Computed values

[B2GP-PLYP-D3(BJ)//ωB97X-D3(BJ)] gas-phase dissociation SnH3(NHMe) → SnH3 + NHMe (remark: not checked against measurements): bond dissociation energy (BDE) at 0 K = 2.82 eV
[PBEsol ΔSCF on HSE06 geometries] SiO2 on Si(001) (model 2), Si atom (bonded to 4 Si at 2.35 to 2.51 Å; 4.2 Å from the defect's centre; 6.7 Å into the Si from the interface) at interstitial H (charge -1; 9.1 Å into the Si from the interface) in a stack (remark: atoms' shifts narrowly missed their lab check; one small model of the interface; the frozen core made Si's shifts 12% too large in test molecules): ΔE_B(Si 2p) referenced to the mean E_B inside the Si without the defect = -0.69 eV, Si 2p initial-state shift with respect to the average binding energy in the interior of the silicon without the defect = -0.61 eV, final-state contribution to the Si 2p core-level shift relative to the mean line inside defect-free Si = -0.08 eV
[RPBE] Ca_ad on Ca/Si-terminated CaSi(001) (CrB type), non-reconstructed surface (remark: the same calculation in r2SCAN missed its lab check on pure metals' adatoms; this ideal face wouldn't be stable in equilibrium): activation energy for migration along [100] = 0.76 eV, diffusion activation energy parallel to [100], including the defect formation energy, for the stoichiometric crystal at 300 °C = 1.24 eV, migration barrier perpendicular to [100] = 0.85 eV, Arrhenius activation energy for diffusion (formation + migration) at right angles to [100], stoichiometric material at 300 °C = 1.33 eV
[HSE06 ΔSCF on HSE06+D3(BJ) geometries] amorphous Al2O3 on monolayer MoS2, S atom (bonded to 3 Mo at 2.38 to 2.40 Å; 3.2 Å from the defect's centre; 1.5 Å into the monolayer MoS2 from the interface) at an O dangling bond (backed by one Al) (charge -1; 1.3 Å into the amorphous Al2O3 from the interface) in a stack (remark: atoms' shifts narrowly missed their lab check; one small model of the interface): XPS binding-energy shift of S 2p from the same atom's defect-free value = -0.26 eV
[ωB97M-V/SMD//B3LYP-D4] the second intermediate in the aqueous cleavage of the Sn-O bond of Sn(OH)3-OSn(OH)3 (a cluster model of SnO2) by NH2OH (by its O), 3 further explicit waters, etchant at 1 mol/L, a path on which the metal first binds the new group; at this point: with the bond whole and a new group other than water on the metal: WBI(Sn–O_leaving) = 0.39, IAO-derived charge of the tin center = 1.94 e, charge of the departing O atom in the intrinsic atomic orbital basis = -0.85 e
[DFT (r2SCAN)] ordered Hf0.5Zr0.5O2 in Pc, Mn_Hf center, total magnetization (μB): 4 for q = -1, 5 for q = -2 (remark: the host also self-traps holes; such energies were too low in their lab check): vertical PL energy, valence band hole captured by the defect at q = -2 = 1.14 eV, E_opt (vertical), hole photoionization to the valence band from charge -1 = 3.66 eV
[r2SCAN-D4//ωB97X-D3(BJ)] gaseous BiCl2⁻, triplet, anion of: bismuth dichloride: singlet–triplet electronic energy gap (E_S − E_T) = 0.37 eV
[scalar-relativistic PBE0] pair of neutral Co and Sb atoms in vacuum, lowest electronic state found, relative to the separated-atom limit (remark: not checked against measurements): interatomic potential at 0.3 Å = 8596.7 eV, interatomic potential at 0.35 Å = 5798.5 eV, interatomic potential at 0.4 Å = 4046.8 eV, interatomic potential at 0.45 Å = 2919.6 eV, interatomic potential at 0.5 Å = 2097.2 eV, interatomic potential at 0.6 Å = 1114.5 eV
[LAK on r2SCAN geometries] amorphous InGaZnO_x (In/Ga/Zn molar ratio 1/4/1), O atom (bonded to 1 In and 3 Ga; to 1 In and 2 Ga without the defect; 3.31 Å from the defect) at interstitial H (charge -1; as H on metal; nearest metals Ga at 1.6 Å, Ga at 2.9 Å, Ga at 3.1 Å, In at 3.2 Å and In at 3.2 Å) (remark: such values missed their lab check; a learned potential made the glass; usually not the lowest form at this charge; includes a lasting rearrangement of the glass): ¹⁷O C_Q = 2.68 MHz
[ωB97X-D3(BJ)] WF6 + HCOOH → W(HCOO)F5 + HF (gas-phase protonolysis): length of the newly formed W–O bond in the first product = 1.87 Å, W–O Mayer bond order in the first product (new bond) = 1.13, Hirshfeld charge q(W) in the first product = 0.97 e, new H–F bond length in the second product = 0.93 Å, Mayer bond order (MBO) of the newly formed H–F bond in the second product = 0.97
[DFT-LDA] rocksalt MgO, (111) film at 0% biaxial strain, space group Fm-3m, pseudocubic axes a ≤ b ≤ c, single domain at 0 K and fixed strain (remark: not checked against measurements; r2SCAN+rVV10 misses the rise in permittivity seen in real (Be,Mg)O films): out-of-plane dielectric constant between fields of ±1 MV/cm = 9.42, induced out-of-plane polarisation at a field of 1 MV/cm = 0.75 μC/cm2, stored energy density U (E = 1 MV/cm, out of plane) = 0.37 J/cm³
[CCSD(T)//ωB97X-D3(BJ)] gas-phase reaction e + AlH2(CF3) → AlH(CF3) + H⁺ + 2e (remark: not checked against measurements): 0 K thermochemical threshold energy = 17.20 eV
[ωB97M-V//ωB97X-D3(BJ)] gaseous MoClBr3, name: tribromochloromolybdenum (remark: not checked against measurements): vertical ionization energy = 8.83 eV, adiabatic IE = 8.70 eV, EA_vert = 2.28 eV, EA_adiab = 3.03 eV, vertical detachment energy of the anion = 3.66 eV
[hybrid DFT (HSE06)] Ge replacing In, plus added H, near the interface of an amorphous HfO2 layer on amorphous In3GaZn2O8, distance from interface 1 into the amorphous In3GaZn2O8: 3.3 Å (remark: one site in one model): net spin polarization N↑ − N↓ in charge state 0 = 0.00 μ_B
[ωB97M-V//PBE0-D3(BJ)] gas-phase reaction ZnCl(acac) → Zn(acac) + Cl, acac: acetylacetonato: bond-breaking enthalpy at 298 K = 451.1 kJ mol⁻¹, Gibbs free energy of reaction at 298 K and 1 bar = 411 kJ mol⁻¹, Gibbs free energy of reaction at 500 K and 1 bar = 382 kJ mol⁻¹, Gibbs free energy of reaction at 700 K and 1 bar = 353 kJ mol⁻¹
[RPBE on rescaled rev-vdW-DF2 geometries] carbon replacing one titanium atom 4.2 Å below the silicon-terminated (021) face of C49-TiSi2, axes a < c < b, C relaxes off the site (remark: the same calculation in rev-vdW-DF2 missed its lab check on pure metals; the real surface would probably be partly covered by its own adatoms): E_sub (C from CH4(g) − 2 H2(g), Ti to Ti(s)) = 5.63 eV, ΔE_seg (this site minus the equivalent site at 4.5 Å depth) = -0.16 eV
[r2SCAN ΔSCF on r2SCAN+rVV10 geometries] pristine CoSi2(111) terminated by a complete Si–Co–Si triple layer, surface Si atom (bonded to 3 Co and Si, and to I of the adsorbate; level with the adsorbate-free surface's top heavy atom; one of 2 alike) beside reacted SiH2I2 (split into SiH2 (on Co and Si) and 2 × I (on Co and Si)), adsorbed at a surface density of 0.91 × 10¹⁴ per cm² (remark: its lab check passed, but had no case like this; other products may be lower): silicon 2p3/2 electron binding energy below the Fermi level after calibration against a single experimental peak = 99.06 eV, ΔE_B(Si 2p3/2) relative to the substrate line = -0.33 eV, Si 2p3/2 core-level shift excluding final-state screening, relative to the same line of the substrate = -0.07 eV, final-state contribution to the Si 2p3/2 core-level shift relative to the substrate peak = -0.26 eV
[r2SCAN+rVV10//rev-vdW-DF2] dissociation of adsorbed CH3NH2 into adsorbed CH2NH2 and H on the Al/Ni-terminated NiAl(110) surface (remark: not checked against measurements): reaction energy for separately adsorbed reactants and products = 0.49 eV
[DFT (r2SCAN)] Nb in place of Si in the a-SiO2 stack between Mo(110) electrodes, with an added 1.8 O/nm², at interface 1, 2.6 Å from the electrode's outer plane, bonded to 4 O, 8.9×10¹³ per cm² (remark: one site in one model; includes a wider rearrangement of the stack; only its sign was checked against measurements): electron Schottky barrier shift (positive if the effective work function rises) = 0.17 eV
[r2SCAN+rVV10 on r2SCAN geometries] an extra Mg atom in amorphous SiBCN with 8% H, charge 0, mean over cells' lowest sites (remark: not checked against measurements; the glass is a bond-switching model; the guest binds to a flaw of the glass in some cells): solution energy with bulk magnesium as the reference state = -3.24 eV, E_sol (ref. free Mg atom) = -5.06 eV
[transition-state theory on HSE06-D3(BJ)//r2SCAN+rVV10] OH-terminated amorphous SiO2 (4.1 OH nm⁻²), reaction O-[C3H9Si]* + MoCp2H2 → O-MoH(C5H5)2* + [C3H9Si]H (MoCp2H2 = bis(cyclopentadienyl)dihydridomolybdenum) at a full inhibitor layer of (dimethylamino)trimethylsilane (bound by SiMe3(NMe2) + H* → SiC3H9* + C2H7N; 2.8 per nm²), in-plane cell area 1.45 nm², pressure of the gas 10 Pa (remark: not checked against measurements; a spectator ligand has slipped on or left its metal; one patch of a glass that a learned potential made; the slab has a lower form; with estimated vibrations): activation energy for reaction out of the adsorbed state from the Arrhenius equation at 250 °C = 3.75 eV, log10 of the forward rate constant from the adsorbed state (s⁻¹) at 250 °C = -23.4, log10 of the reverse rate constant in s⁻¹ at 250 °C = -4.3, log10 of the reactive sticking coefficient at 250 °C = -35.3
[rev-vdW-DF2] Cu in place of one Ni atom 0.5 Å below the Ni/Si-terminated NiSi(111) surface, axes b < a < c (remark: this method missed its lab check on pure metals): substitution energy ΔE_sub (Cu source: solid Cu, Ni sink: bulk ferromagnetic Ni) = 0.70 eV, ΔE_seg (this site minus the equivalent site at 4.0 Å depth) = -0.55 eV
[transition-state theory with Eckart tunneling on ωB97M-V//ωB97X-D3(BJ)] bimolecular gas-phase exchange Nb(CH3)3Cl2 + Si2H6 → NbH(CH3)3Cl + SiH3SiH2Cl (remark: not checked against measurements): log10(k_∞/cm³ molecule⁻¹ s⁻¹) at 100 °C = -29.1, log10(k_∞/cm³ molecule⁻¹ s⁻¹) at 200 °C = -26.0, log10(k_∞/cm³ molecule⁻¹ s⁻¹) at 300 °C = -23.9, log10(k_∞/cm³ molecule⁻¹ s⁻¹) at 400 °C = -22.5
[r2SCAN + a Boltzmann size-effect model] AlB2-type scandium diboride in P6/mmm, J ∥ [11-20] on (0001), single crystal, Fuchs-Sondheimer-type diffuse surfaces with p = 0 (remark: not checked against measurements; its bulk resistivity comes from a calculation that missed its lab check): electrical resistivity at T = 295 K for a square cross-section interconnect line with 5 nm width = 27.0 uOhm cm, electrical resistivity at T = 295 K for a square cross-section interconnect line with 10 nm width = 17.5 uOhm cm, electrical resistivity at T = 295 K for a square cross-section interconnect line with 20 nm width = 12.7 uOhm cm